| Formula | Case | Method | Remark | Result |
|---|---|---|---|---|
| amorphous SiO2 with a methylated surface, used as a model of SiOCH, having 2.8 Si-CH3 and 1.4 OH per square nanometer | reaction O-[C3H9Si]* + Ir(acac)3 → O-Ir(acac)2* + [C3H9Si]acac (Ir(acac)3 = tris(acetylacetonato)iridium) at a full inhibitor layer of (dimethylamino)trimethylsilane (bound by SiMe3(NMe2) + H* → SiC3H9* + C2H7N; 0.7 per nm²), 1.45 nm² supercell | rev-vdW-DF2//r²SCAN+rVV10 | not checked against measurements; crowded by its periodic images; from a constrained structure, not a true saddle; one patch of a glass that a learned potential made; the slab may have a lower form | activation barrier from the adsorbed state 4.21 eV |
| H-covered Si(001)-2×1, with its top three layers of Ge | reaction H* + H* → H2(g) (recombinative desorption) at the two atoms of one dimer (Ge-H and Ge-H), 2.36 nm² surface cell | HSE06-D3(BJ)//r²SCAN+rVV10 with a ωB97M-V cluster correction | r2SCAN+rVV10 missed its lab check on barriers; a higher saddle may lie on the way; other bonds change too; the surface rearranged as it relaxed | activation energy 2.52 eV; reverse barrier from the adsorbed products 1.13 eV |
| otherwise H-covered 4H-SiC(0001) | reaction C3H8(g) → CH(CH3)2* + H* (dissociative adsorption) at two neighbouring top atoms (bare Si and bare Si), 0.98 nm² surface cell | HSE06-D3(BJ)//r²SCAN+rVV10 | r2SCAN+rVV10 missed its lab check on barriers; a higher saddle may lie on the way; a spin crossing wasn't calculated | activation energy from the adsorbed state 0.73 eV; reverse activation barrier E_a(rev) 3.04 eV; overall barrier height, largest energy difference between any state and a later, higher one 0.73 eV |
| Si(111), with one F on each top Si atom | etch step (*Si)3Si• + NF3(g) → (*Si)3SiF + NF2(g) (the dangling bond taking F from NF3), 1.15 nm² cell | HSE06-D3(BJ)//r²SCAN+rVV10 | this method missed its lab check on barriers; semilocal DFT tends to lower or remove radicals' barriers | activation energy from the adsorbed state 0.28 eV; E_TS − E_separated reactants 0.15 eV; reverse barrier from the adsorbed products 3.32 eV; E_a,overall (largest rise from any state to a later one, incl. desorption) 0.28 eV |
| Ru(0001) with 6.0 Cl/nm² on the terrace | etch step *RuO3 + *Cl → RuO3Cl(g) (the Ru is an adatom, and takes Cl from the terrace), 1.01 nm² surface cell | RPBE//r²SCAN+rVV10 | not checked against measurements; a higher saddle may lie on the way; the saddle may be that of another motion | activation energy 0.68 eV |
| hydrogen-passivated germanium (001) 2×1 surface at −1.5% strain parallel to the surface | reaction H* + H* → H2(g) (recombinative desorption) with one atom from each of two neighbouring top atoms that aren't dimerised (GeH-H and GeH-H), 2.48 nm² surface cell | r²SCAN+rVV10 | this method missed its lab check on barriers; a lower path may exist | activation energy 2.11 eV; activation energy of the reverse reaction starting from an intermediate 2.18 eV |
| clean W(110) surface | reaction SiMe3(OMe) → C4H11OSi* + H* (by C-H scission; SiMe3(OMe) = methoxytrimethylsilane), 1.13 nm² supercell | RPBE//r²SCAN+rVV10 | r2SCAN+rVV10 missed its lab check on barriers | activation barrier from the adsorbed state 0.54 eV; energy of the transition state with respect to the separated reactants 0.98 eV |
| β-phase Si3N4 (0001) surface functionalized with NH2 at 6.0 groups/nm² and NH at 6.0 groups/nm² | etch step (*N)2(*NH)Si(SH) + HF(g) → (*N)2(*NH)SiF + H2S(g) (HF replacing SH), 1.50 nm² surface cell | HSE06-D3(BJ)//r²SCAN+rVV10 with a ωB97M-V cluster correction | r2SCAN+rVV10 missed its lab check on barriers | activation energy from the adsorbed state 1.87 eV; energy of the transition state with respect to the infinitely separated reactants 1.47 eV; reverse barrier from the adsorbed products 2.62 eV |
| hydroxylated monoclinic ZrO2(-111), with 4.5 bridging OH per nm², carrying the product of O-H* + MoO2Cl2 → O-MoO2Cl* + HCl | reaction MoO2Cl* + H2 → (MoO2Cl·H2)* (with its H-H bond parted), 1.33 nm² cell | HSE06-D3(BJ)//r²SCAN+rVV10 | not checked against measurements; the precursor's own reaction is doubtful | activation barrier from the adsorbed state 1.71 eV; energy of the transition state with respect to the separated reactants 1.51 eV |
| OH-terminated α-Al2O3(0001) with a bridging-OH coverage of 15.3 per nm² | reaction O-H* + O-AlMeCl* → (O)2AlCl* + CH4 (later ligand exchange; following O-H* + AlMe2Cl → O-AlMeCl* + CH4; the grafted Al is bonded to one O and two OH of the surface), 1.37 nm² surface cell | rev-vdW-DF2//r²SCAN+rVV10 | r2SCAN+rVV10 missed its lab check on barriers | activation energy 0.55 eV; reverse barrier from the adsorbed products 2.00 eV |
| wurtzite CoO(0001) with 5.7 bridging OH per nm² (a model of cobalt's native oxide) | reaction Ru(tmm)(CO)3 → C7H5O3Ru* + H* (by C-H scission, and then H2O leaves to the gas, taking the surface's OH with it; Ru(tmm)(CO)3 = tricarbonyl(trimethylenemethane)ruthenium), 1.40 nm² cell | r²SCAN+rVV10 | this method missed its lab check on barriers; a lower path may exist | activation barrier from the adsorbed state 0.91 eV; energy of the transition state with respect to the separated reactants 0.23 eV |
| fluorinated β-Ga2O3(010), θ(F) = 11.6 nm⁻² | ligand transfer F* + TiCl4 → Cl* + TiFCl3, which hands Cl to a top Ga atom (originally bonded to 3 F and 2 O; already with 1 Cl in place of as many F), 1.37 nm² surface cell | RPBE//r²SCAN+rVV10 | r2SCAN+rVV10 missed its lab check on barriers; a higher saddle may lie on the way; a lower path may exist; the surface is metastable, as it has a lower form | activation energy from the adsorbed state 1.17 eV; E_TS − E_separated reactants 1.27 eV; reverse barrier from the adsorbed products 0.34 eV |
| amorphous SiN:H network in which H makes up 20% of the atoms (Si44N62H26 cell) | reaction Si-H + HF → Si-F + H2 of one molecule with one Si-H bond, at the bond site of the lowest-energy saddle point identified | rev-vdW-DF2 on r²SCAN+rVV10 geometries | barely checked against measurements; the glass is a bond-switching model; probably about 0.2 eV too low, to judge by coupled cluster on molecules | barrier height from the molecule's lowest-energy configuration adjacent to the bond 1.37 eV |
| a-Si:H with 10 at.% H (H12Si108 model) | reaction Si-Si + NH3 → Si-NH2 + H-Si of one molecule with one Si-Si bond, at one 2.48 Å bond picked for a low transition state, with the attacked Si bonded to 1 H and 3 Si, and the leaving Si to 4 Si at angles of 101°, 118° and 126° to the bond | PBE0-D3(BJ) on r²SCAN+rVV10 geometries | barely checked against measurements; a learned potential made the glass; other bonds change too; probably about 0.2 eV too low, to judge by coupled cluster on molecules; the highest of 2 saddles; includes the molecule's move from another atom, where it may react more easily | barrier height from the molecule's lowest-energy configuration adjacent to the bond 1.58 eV |
| clean Mo(110) surface | reaction Si(nBu)(OH)3 → C4H11O3Si* + H* (by O-H scission; Si(nBu)(OH)3 = butyltrihydroxysilane), 1.12 nm² supercell | optB88-vdW//r²SCAN+rVV10 | r2SCAN+rVV10 missed its lab check on barriers | activation barrier from the adsorbed state 0.38 eV; energy of the transition state with respect to the separated reactants -1.36 eV |
| clean (10-10) surface of GaN | reaction B(C2H5)3(g) → B(C2H5)2* + C2H5* (dissociative adsorption; B(C2H5)2 goes to the N atom and C2H5 to the Ga atom) at two top atoms that surface each other across a trough (bare Ga and bare N), 1.32 nm² surface cell | HSE06-D3(BJ)//r²SCAN+rVV10 | r2SCAN+rVV10 missed its lab check on barriers | activation energy from the adsorbed state 0.55 eV; E_TS − E(separated reactants) -1.24 eV; reverse activation barrier E_a(rev) 0.81 eV; overall barrier height, largest energy difference between any state and a later, higher one 0.55 eV |
| clean TiN(100) surface | reaction CHO2* → CHO* + O* at a full inhibitor layer of HCOOH (bound by HCOOH → CHO2* + ½ H2; 5.6 per nm²), 1.78 nm² supercell | optB88-vdW//r²SCAN+rVV10 | r2SCAN+rVV10 missed its lab check on layers' densities and losses | activation barrier 2.33 eV |
| fluorinated anatase TiO2(001), with 4.7 terminal F per nm² | etch step HF(g) → F (on 1 Ti) + H (on 1 O) (HF splitting its H-F bond, starting over Ti and O), 1.28 nm² cell | ωB97M-V//r²SCAN+rVV10 | not checked against measurements | activation energy from the adsorbed state 0.11 eV; E_TS − E_separated reactants -0.21 eV; barrier height for the reverse reaction 0.67 eV; maximum energy climb along the reaction path, from any state to a later one 0.11 eV |
| clean Si(001)-2×1, strained by +1.5% in its plane | reaction Al (adatom) + Si (top layer) → Al (top layer) + Si (adatom) (an adatom's exchange into the top layer), 2.44 nm² cell | RPBE//r²SCAN+rVV10 | not checked against measurements; a bare dimer is flat rather than buckled in some state; a higher saddle may lie on the way; its electronic state is in doubt; on this stretched face a flat dimer may be lower | activation energy 1.18 eV; reverse activation barrier E_a(rev) 0.72 eV |